First-principles data

Task: estimate the PBEsol result for the (11-20) surface of Ti2InN (R3m) (9.1 Å film).
Answer: specific surface energy 2.01 J m⁻²

Task: estimate the TM result for a (100)-oriented film of Ag$_{4}$PdSn (approximately 9 Å thick, indexed in the unit cell of the ordered structure) (remark: doubtful).
Answer: vacuum work function 4.27 eV

Task: estimate the r2SCAN result for substitutional Al on the Zn site (Al$_{Zn}$) (site 1 of 3) in CdTe$_{2}$Zn (#1) (on 1 of 6 sublattice sites).
Answer: cell length a 4.568 angstrom, lattice parameter b 7.303 angstrom, c-axis lattice parameter 11.79 angstrom, average distance from the dopant site to its 4 nearest neighbors 2.692 angstrom and change in cell volume per atom 1.190 %

Task: estimate the r2SCAN result for CoCu$_{2}$Pt$_{2}$(11$\bar{2}$0) (#160) (6.7 Å thick film).
Answer: net spin moment 0.48 μ_B/atom

Q: What does r²SCAN+rVV10 give for Al$_{3}$As$_{2}$GaP$_{2}$(11$\bar{2}$0) (#156) (3.9 Å thick film)?
A: The specific surface energy is 0.80 J m⁻².

Task: estimate the LDA result for Y5SnSe4 (I4/m).
Answer: computed E$_{gap}$ 0.00 eV

Task: estimate the HSEsol result for HfS$_{3}$Te$_{3}$Zr$_{2}$ (#1).
Answer: N(E) within ~0.4 eV of E$_{F}$ 0.130 states/eV per atom

Task: estimate the HSE06 result for Sb$_{5}$ScY$_{4}$(100) (#87) (19.1 Å thick film).
Answer: computed E$_{gap}$ 0.00 eV

Task: estimate the PBEsol result for NSZr$_{4}$(110) (#109) (8.4 Å thick film).
Answer: specific surface energy 1.95 J m⁻²

Task: estimate the HSE06 result for a neutral missing B atom (v$_{B}$) in B$_{6}$Ba (#221) (supercell size: 28 atoms, chemical potential limit: B-rich) (remark: doubtful: it includes the strain energy of another functional's geometry).
Answer: defect formation enthalpy ΔH$_{f}$ 5.16 eV

Q: What does r2SCAN give for L10 IrV (#123)?
A: The computed E$_{gap}$ is 0.00 eV.

Q: What does r2SCAN give for a neutral missing Cs atom (v$_{Cs}$) (6-fold site) in Cs$_{3}$F$_{7}$Ge (#127) (relative to the pure elements, supercell of 44 atoms)?
A: The defect formation enthalpy ΔH$_{f}$ is 6.38 eV.